Relaxed structures from a DFT study of interstitial Cu at the P core of the 30° Shockley partial in GaP (F-43m)

They can include metastable forms and reference structures, such as a clean host or a free molecule. Learned potentials proposed many of the starting structures, and made any amorphous part.

The defect in the dipole's cell (CuGa288P288, net moment 1 μB), relaxed in r2SCAN:
577
Lattice="20.6184 -18.908 0.9328 19.5518 18.908 -0.8187 0 0 15.4207" pbc="T T T"
P 12.016 9.045 -0.34
Ga 27.624 9.859 -0.273
P 16.533 5.899 -0.171
Ga 25.439 6.691 -0.191
P 18.742 9.04 -0.153
P 25.415 9.047 -0.196
Ga 14.26 9.823 -0.222
P 14.285 12.19 -0.199
P 21.072 2.749 -0.06
Ga 16.59 3.539 -0.106
Ga 23.284 3.541 -0.085
P 23.225 5.899 -0.138
Ga 18.763 6.68 -0.139
Ga 20.97 9.827 -0.147
P 20.977 12.187 -0.114
Ga 16.528 12.971 -0.124
Ga 23.202 12.98 -0.141
P 23.241 15.34 -0.069
Ga 14.538 0.391 0.049
P 16.589 15.333 -0.043
Ga 18.833 16.135 -0.014
P 12.342 -0.405 0.118
Ga 21.184 0.392 0.054
Ga 25.832 -2.747 0.239
Ga 12.444 -2.766 0.266
P 28.168 -6.673 0.394
Ga 10.295 -5.946 0.434
P 10.262 -3.608 0.429
P 30.422 -3.452 0.396
Ga 30.406 -5.846 0.487
P 8.07 -6.709 0.574
Ga 5.909 -2.755 0.699
Ga 32.691 -2.733 0.815
P 6.003 -0.384 0.855
Ga 3.821 0.407 0.921
P 39.622 -0.405 1.072
Ga 37.43 0.404 1.12
P 32.904 -0.373 1.197
P 4.062 2.769 1.159
Ga 6.332 3.536 1.229
P 6.386 5.904 1.325
Ga 33.193 3.629 1.431
P 33.208 5.969 1.473
Ga 8.643 6.654 1.5
P 10.976 2.704 1.64
P 30.971 2.92 1.625
Ga 28.756 6.748 1.613
P 28.744 9.091 1.633
Ga 10.894 9.852 1.563
Ga 13.204 3.528 1.739
P 13.161 5.893 1.664
P 26.559 5.917 1.729
Ga 15.398 6.678 1.742
P 15.386 9.043 1.719
Ga 24.299 9.822 1.741
P 17.722 2.751 1.843
P 24.404 2.754 1.847
Ga 26.602 3.56 1.78
P 19.883 5.893 1.797
Ga 22.105 6.679 1.789
P 22.079 9.036 1.778
Ga 17.622 9.824 1.772
P 17.639 12.187 1.804
P 24.293 12.176 1.773
Ga 19.872 12.976 1.823
Ga 24.537 0.397 1.949
Ga 19.943 3.535 1.854
P 19.924 15.337 1.903
Ga 22.156 16.14 1.885
P 15.632 -0.394 2.014
P 22.33 -0.399 1.981
P 28.92 -0.391 1.95
Ga 17.845 0.394 1.982
Ga 30.975 0.644 2.034
P 18.01 -16.137 2.119
Ga 20.238 -15.338 2.092
P 20.238 -3.539 2.11
Ga 15.761 -2.75 2.126
Ga 22.459 -2.756 2.116
Ga 11.253 0.385 2.073
P 20.298 -12.978 2.167
Ga 15.874 -12.168 2.219
Ga 22.532 -12.192 2.181
P 15.872 -9.816 2.242
P 22.553 -9.829 2.207
Ga 18.094 -9.035 2.203
P 18.071 -6.679 2.186
P 24.782 -6.686 2.226
Ga 20.293 -5.897 2.174
P 13.552 -3.543 2.202
P 26.98 -3.533 2.209
P 9.164 -0.569 2.215
Ga 24.789 -9.052 2.252
Ga 13.604 -5.899 2.253
Ga 27.018 -5.901 2.296
Ga 29.218 -2.734 2.263
P 29.28 -9.869 2.396
Ga 11.413 -9.04 2.356
P 11.391 -6.688 2.372
P 31.532 -6.672 2.448
Ga 9.178 -2.864 2.419
Ga 6.955 -5.947 2.524
P 6.965 -3.606 2.593
Ga 33.784 -5.921 2.652
P 33.836 -3.554 2.73
Ga 36.102 -2.781 2.824
Ga 7.161 0.413 2.817
P 2.743 -0.398 2.857
Ga 0.543 0.405 2.913
P 36.32 -0.417 3.027
Ga 34.147 0.397 3.1
P 7.468 2.745 3.174
P 34.257 2.771 3.319
Ga 32.099 6.741 3.416
Ga 9.761 3.445 3.488
P 9.769 5.839 3.468
P 29.86 6.03 3.541
P 12.014 9.042 3.518
Ga 29.858 3.712 3.551
Ga 12.009 6.66 3.566
Ga 14.256 9.825 3.635
Ga 27.631 9.844 3.583
P 14.356 2.739 3.706
P 27.711 2.777 3.709
P 16.529 5.893 3.685
P 23.228 5.898 3.714
Ga 18.759 6.676 3.717
Ga 25.441 6.694 3.663
P 18.74 9.037 3.702
P 25.416 9.047 3.659
Ga 20.968 9.824 3.709
P 14.277 12.196 3.66
P 20.977 12.185 3.742
Ga 16.521 12.972 3.733
Ga 23.202 12.975 3.717
P 21.074 2.749 3.79
Ga 16.586 3.533 3.752
Ga 23.283 3.54 3.768
P 16.574 15.335 3.82
P 23.243 15.337 3.793
Ga 18.817 16.135 3.842
P 19.001 -0.397 3.904
P 25.612 -0.403 3.915
Ga 14.514 0.386 3.949
Ga 21.206 0.392 3.893
Ga 27.789 0.409 3.858
P 21.332 -16.135 4.013
Ga 23.576 -15.341 4.026
P 16.899 -3.542 4.047
Ga 19.111 -2.754 4.024
Ga 16.92 -15.335 4.063
P 16.966 -12.975 4.131
P 23.642 -12.978 4.11
Ga 19.191 -12.188 4.101
P 19.204 -9.827 4.127
Ga 21.432 -9.044 4.13
P 21.416 -6.684 4.11
Ga 16.952 -5.899 4.111
Ga 23.646 -5.907 4.138
P 23.593 -3.546 4.065
Ga 12.446 -2.77 4.143
Ga 25.82 -2.757 4.102
P 12.303 -0.415 4.06
Ga 25.887 -12.203 4.176
P 25.915 -9.833 4.194
Ga 14.759 -9.039 4.178
P 14.737 -6.687 4.163
P 12.543 -9.827 4.253
Ga 28.159 -9.055 4.298
P 28.168 -6.673 4.25
Ga 10.281 -5.928 4.333
Ga 30.409 -5.857 4.343
P 30.432 -3.464 4.257
P 8.067 -6.718 4.434
P 10.252 -3.572 4.372
Ga 5.92 -2.783 4.561
Ga 32.712 -2.758 4.655
P 6.082 -0.414 4.736
Ga 3.878 0.406 4.796
P 39.574 -0.403 4.929
Ga 30.959 0.642 4.933
P 33.009 -0.409 5.011
Ga 37.376 0.406 4.994
P 4.072 2.77 5.018
Ga 6.333 3.548 5.091
P 6.386 5.912 5.183
Ga 33.197 3.624 5.266
P 33.208 5.964 5.322
P 30.981 2.904 5.428
Ga 8.641 6.66 5.357
Ga 10.893 9.854 5.42
P 10.938 2.666 5.506
P 13.148 5.872 5.521
Ga 28.75 6.746 5.496
P 28.744 9.084 5.498
Ga 13.189 3.498 5.598
Ga 26.591 3.562 5.63
P 26.552 5.917 5.586
Ga 15.389 6.666 5.597
Ga 22.108 6.678 5.643
P 15.38 9.033 5.573
P 22.079 9.034 5.633
Ga 17.618 9.817 5.626
Ga 24.299 9.817 5.598
P 24.29 12.17 5.633
P 17.735 2.751 5.695
P 24.394 2.753 5.703
Ga 19.953 3.537 5.708
P 19.887 5.894 5.651
P 17.635 12.18 5.657
Ga 19.867 12.971 5.676
Ga 22.142 16.138 5.736
P 15.707 -0.406 5.841
P 22.307 -0.403 5.843
P 29.018 -0.361 5.765
Ga 17.898 0.395 5.821
Ga 24.503 0.395 5.826
P 19.914 15.333 5.752
Ga 20.228 -15.337 5.95
P 17.997 -16.136 5.98
P 20.292 -12.976 6.023
Ga 22.527 -12.189 6.037
P 18.07 -6.682 6.041
Ga 20.292 -5.9 6.03
P 13.592 -3.571 6.042
P 20.235 -3.542 5.965
Ga 15.792 -2.763 5.974
Ga 22.455 -2.759 5.972
Ga 11.181 0.351 6.031
Ga 15.874 -12.171 6.071
P 15.872 -9.819 6.096
P 22.55 -9.826 6.062
Ga 18.093 -9.038 6.058
Ga 24.789 -9.048 6.111
P 24.784 -6.682 6.082
Ga 13.627 -5.926 6.101
P 26.99 -3.522 6.064
Ga 29.229 -2.71 6.112
Ga 11.428 -9.089 6.198
P 11.426 -6.753 6.199
Ga 27.022 -5.893 6.152
P 29.279 -9.865 6.253
P 31.528 -6.671 6.309
Ga 6.955 -5.964 6.385
Ga 9.166 -2.894 6.382
Ga 33.777 -5.909 6.514
P 6.951 -3.62 6.471
P 33.816 -3.538 6.605
Ga 36.08 -2.765 6.685
P 2.718 -0.398 6.684
Ga 0.529 0.409 6.74
Ga 7.069 0.403 6.737
P 36.228 -0.396 6.9
Ga 34.024 0.441 7.027
P 7.456 2.737 7.032
P 9.156 -0.601 7.077
P 34.225 2.798 7.188
P 9.764 5.843 7.322
Ga 32.096 6.718 7.277
Ga 9.757 3.454 7.355
Ga 29.872 3.608 7.408
P 29.873 5.958 7.389
Ga 12.007 6.66 7.421
P 12.013 9.042 7.372
Ga 27.624 9.838 7.44
P 16.535 5.898 7.539
Ga 25.438 6.685 7.524
P 25.413 9.038 7.516
Ga 14.256 9.823 7.488
P 14.279 12.192 7.51
P 14.377 2.74 7.555
P 21.076 2.748 7.649
P 27.697 2.78 7.555
Ga 16.6 3.54 7.602
Ga 23.285 3.54 7.629
P 23.224 5.896 7.572
Ga 18.764 6.679 7.571
P 18.739 9.038 7.557
Ga 20.967 9.821 7.565
P 20.968 12.181 7.598
Ga 16.522 12.971 7.584
Ga 23.191 12.967 7.574
P 23.21 15.325 7.648
P 25.651 -0.394 7.746
Ga 27.85 0.432 7.668
P 16.576 15.334 7.663
Ga 18.816 16.136 7.692
P 12.479 -0.447 7.836
P 19 -0.398 7.771
Ga 14.635 0.394 7.758
Ga 21.201 0.391 7.761
P 21.329 -16.133 7.865
Ga 16.901 -15.334 7.923
Ga 23.572 -15.337 7.881
P 16.906 -3.547 7.908
P 23.594 -3.542 7.92
Ga 19.116 -2.755 7.883
P 16.958 -12.973 7.989
P 23.639 -12.976 7.963
Ga 19.185 -12.187 7.958
Ga 25.886 -12.206 8.037
P 19.201 -9.826 7.984
Ga 14.758 -9.051 8.036
Ga 21.43 -9.043 7.986
P 14.741 -6.698 8.024
P 21.415 -6.683 7.966
Ga 16.955 -5.904 7.97
Ga 23.646 -5.903 7.993
Ga 12.501 -2.813 7.981
Ga 25.821 -2.749 7.954
P 12.542 -9.846 8.115
P 25.914 -9.836 8.052
P 28.165 -6.672 8.107
P 30.423 -3.454 8.115
Ga 28.157 -9.053 8.155
Ga 10.324 -6.063 8.156
Ga 30.404 -5.845 8.2
P 10.353 -3.751 8.168
P 8.073 -6.732 8.289
Ga 5.869 -2.784 8.418
Ga 32.69 -2.702 8.534
P 5.901 -0.411 8.586
Ga 3.75 0.425 8.657
P 39.585 -0.402 8.764
Ga 37.394 0.406 8.817
P 32.853 -0.351 8.923
P 4.054 2.775 8.878
Ga 6.334 3.53 8.958
P 6.384 5.899 9.044
Ga 33.161 3.615 9.155
P 33.202 5.958 9.192
Ga 8.639 6.657 9.217
P 10.99 2.691 9.338
P 30.951 2.891 9.327
Ga 28.756 6.737 9.329
P 28.748 9.077 9.345
Ga 10.892 9.855 9.274
P 9.218 -0.61 9.357
Ga 13.218 3.525 9.446
P 13.163 5.89 9.372
P 26.558 5.908 9.442
P 15.384 9.042 9.428
Ga 26.606 3.551 9.504
P 19.889 5.896 9.507
Ga 15.4 6.678 9.451
Ga 22.11 6.68 9.5
P 22.082 9.038 9.488
Ga 17.62 9.823 9.482
Ga 24.303 9.823 9.453
P 17.632 12.186 9.513
P 24.299 12.178 9.482
Ga 19.863 12.973 9.533
P 28.884 -0.39 9.618
P 17.736 2.752 9.552
P 24.404 2.751 9.561
Ga 19.954 3.538 9.565
P 19.902 15.334 9.611
Ga 22.128 16.136 9.596
P 15.706 -0.402 9.713
P 22.326 -0.4 9.698
Ga 11.322 0.362 9.694
Ga 17.898 0.397 9.692
Ga 24.53 0.394 9.668
P 17.995 -16.136 9.829
Ga 20.223 -15.336 9.802
P 20.238 -3.54 9.825
Ga 15.799 -2.76 9.833
Ga 22.458 -2.757 9.829
P 20.29 -12.976 9.877
Ga 15.866 -12.174 9.934
Ga 22.524 -12.19 9.892
P 22.547 -9.828 9.918
Ga 18.091 -9.038 9.916
P 18.071 -6.682 9.901
P 24.776 -6.687 9.938
Ga 20.293 -5.898 9.887
P 13.602 -3.574 9.91
P 26.97 -3.536 9.92
P 15.87 -9.821 9.958
Ga 24.784 -9.05 9.966
Ga 13.63 -5.929 9.961
Ga 27.012 -5.9 10.008
Ga 9.21 -2.904 10.029
Ga 29.199 -2.714 9.964
Ga 30.935 0.634 9.952
P 29.278 -9.866 10.108
Ga 11.433 -9.099 10.067
P 11.434 -6.767 10.076
P 31.53 -6.669 10.16
Ga 6.965 -5.946 10.234
P 6.979 -3.596 10.295
Ga 33.782 -5.913 10.362
P 33.833 -3.547 10.442
Ga 7.202 0.363 10.423
Ga 36.098 -2.776 10.535
P 2.666 -0.402 10.559
Ga 0.486 0.411 10.614
P 36.321 -0.415 10.737
Ga 34.137 0.371 10.824
P 7.507 2.697 10.87
P 34.244 2.758 11.034
Ga 32.098 6.736 11.14
Ga 9.792 3.441 11.2
P 9.776 5.835 11.171
P 12.015 9.045 11.226
Ga 29.882 3.708 11.267
P 29.86 6.028 11.256
Ga 12.013 6.663 11.274
Ga 14.257 9.828 11.344
Ga 27.633 9.842 11.292
P 14.371 2.747 11.411
P 27.728 2.764 11.42
P 16.535 5.899 11.393
P 23.23 5.897 11.427
Ga 18.764 6.68 11.426
Ga 25.445 6.692 11.376
P 18.742 9.04 11.411
P 25.418 9.046 11.37
Ga 20.969 9.826 11.419
P 14.277 12.197 11.368
P 20.976 12.186 11.449
Ga 16.52 12.973 11.445
Ga 23.2 12.977 11.423
P 21.077 2.75 11.506
Ga 16.597 3.539 11.458
Ga 23.288 3.539 11.483
P 16.572 15.335 11.531
P 23.236 15.337 11.49
P 19.007 -0.395 11.635
P 25.61 -0.402 11.631
Ga 14.558 0.393 11.602
Ga 21.213 0.393 11.618
Ga 27.799 0.383 11.561
Ga 18.812 16.135 11.556
P 21.318 -16.132 11.721
Ga 23.564 -15.335 11.74
Ga 19.116 -2.752 11.743
P 12.372 -0.423 11.663
Ga 16.9 -15.339 11.776
P 16.961 -12.977 11.845
P 23.636 -12.974 11.82
Ga 19.185 -12.188 11.814
P 19.2 -9.827 11.842
Ga 21.428 -9.044 11.843
P 21.413 -6.684 11.824
Ga 16.955 -5.898 11.829
P 16.905 -3.541 11.772
P 23.589 -3.546 11.78
Ga 12.472 -2.782 11.819
Ga 25.815 -2.754 11.814
Ga 25.884 -12.204 11.891
P 25.915 -9.833 11.905
Ga 14.761 -9.04 11.896
P 14.741 -6.688 11.888
Ga 23.643 -5.905 11.851
P 12.547 -9.834 11.985
Ga 28.159 -9.051 12.01
P 28.17 -6.669 11.96
Ga 10.303 -5.968 11.988
P 10.293 -3.626 11.971
P 30.437 -3.446 11.958
P 8.076 -6.719 12.139
Ga 30.409 -5.839 12.05
Ga 5.906 -2.768 12.26
Ga 32.726 -2.737 12.374
P 6.022 -0.396 12.365
Ga 31.005 0.631 12.443
Ga 3.832 0.406 12.459
P 39.568 -0.403 12.649
Ga 37.376 0.404 12.707
P 4.069 2.766 12.719
P 33.052 -0.411 12.769
Ga 6.346 3.517 12.786
P 6.392 5.892 12.883
Ga 33.187 3.623 12.982
P 33.211 5.965 13.044
P 30.992 2.875 13.141
Ga 8.645 6.652 13.064
Ga 10.892 9.856 13.128
P 9.097 -0.556 13.244
P 10.984 2.698 13.2
P 13.163 5.892 13.228
Ga 28.755 6.751 13.207
P 28.745 9.091 13.212
Ga 13.21 3.526 13.304
Ga 26.606 3.556 13.333
P 26.558 5.915 13.299
Ga 15.4 6.679 13.305
P 15.387 9.042 13.282
P 22.081 9.038 13.342
Ga 17.623 9.823 13.336
Ga 24.301 9.824 13.307
P 24.296 12.178 13.336
P 17.73 2.753 13.408
P 24.404 2.754 13.418
Ga 19.949 3.537 13.42
P 19.887 5.896 13.361
Ga 22.109 6.68 13.353
P 17.64 12.185 13.367
Ga 19.872 12.975 13.386
Ga 22.153 16.141 13.444
P 29.072 -0.338 13.462
Ga 17.868 0.396 13.539
Ga 24.518 0.396 13.547
P 19.923 15.336 13.462
P 15.664 -0.395 13.557
P 22.316 -0.4 13.57
Ga 11.213 0.357 13.56
P 17.993 -16.136 13.687
Ga 20.222 -15.336 13.661
P 20.292 -12.976 13.734
Ga 22.525 -12.187 13.749
Ga 20.291 -5.897 13.745
P 20.234 -3.539 13.685
Ga 15.774 -2.752 13.686
Ga 22.455 -2.757 13.688
Ga 15.873 -12.167 13.786
P 15.872 -9.815 13.816
P 22.551 -9.825 13.773
Ga 18.092 -9.034 13.774
Ga 24.789 -9.046 13.82
P 18.069 -6.678 13.76
P 24.786 -6.68 13.792
Ga 13.614 -5.905 13.814
P 13.57 -3.548 13.761
P 26.996 -3.519 13.77
Ga 29.229 -2.68 13.805
Ga 11.421 -9.058 13.917
P 11.408 -6.714 13.916
Ga 27.024 -5.888 13.86
Ga 9.168 -2.829 13.899
P 29.28 -9.87 13.96
P 31.529 -6.667 14.015
Ga 6.959 -5.942 14.087
Ga 33.78 -5.915 14.225
P 6.966 -3.599 14.153
P 33.827 -3.548 14.315
Ga 7.143 0.408 14.335
Ga 36.089 -2.767 14.402
P 2.734 -0.397 14.388
Ga 0.543 0.407 14.454
P 36.27 -0.401 14.632
Ga 34.077 0.436 14.719
P 7.476 2.736 14.734
P 34.241 2.795 14.894
P 9.773 5.838 15.029
Ga 32.094 6.742 14.986
Ga 9.773 3.444 15.051
Ga 29.89 3.608 15.087
P 29.879 5.962 15.104
Ga 12.011 6.663 15.129
P 14.365 2.747 15.268
P 27.714 2.784 15.269
Cu 9.138 -0.59 15.445
Ga 27.898 0.437 15.355
P 18.974 -0.394 15.489
P 25.689 -0.389 15.467
P 21.334 -16.134 15.571
Ga 16.911 -15.333 15.635
Ga 23.579 -15.341 15.585
P 16.885 -3.536 15.625
P 23.603 -3.538 15.631
Ga 19.101 -2.751 15.597
P 16.965 -12.973 15.7
P 23.643 -12.978 15.671
Ga 19.19 -12.186 15.67
Ga 25.891 -12.211 15.736
P 19.206 -9.825 15.695
Ga 14.752 -9.034 15.749
Ga 21.433 -9.042 15.697
P 14.725 -6.679 15.741
P 21.42 -6.681 15.677
Ga 16.943 -5.893 15.684
Ga 23.651 -5.9 15.703
P 12.532 -9.816 15.835
P 25.917 -9.839 15.757
Ga 28.16 -9.056 15.862
